Calculated properties

Task: estimate the r²SCAN result for Cu2SiS3 (No. 36) (remark: signs depend on the cell's orientation).
Answer: electrons' part of the Pockels coefficient (r33) 0.04 pm/V and electrons' part of the Pockels coefficient (r23) 0.05 pm/V